aqueous [B(C3H3O4)(OH)2(H2O)], tetrahedral, singlet, ligand bound by 1 carboxyl O, protonated at carboxyl O; ligand, in any protonation state: malonate | ωB97M-V/SMD//B3LYP-D4 with no outer waters | WBI(B–O_carboxyl): 0.69 | WBO(B–OH): 0.92 | B–OH₂ bond order (Wiberg): 0.46